Calculated properties

orthorhombic Si₄Ge₃Sn (Pmm2, #25), (010) biaxial strain ε = +4.5% (a {110} plane of the underlying cubic structure); PBEsol; calculated highest occupied to lowest unoccupied eigenvalue gap 0.000 eV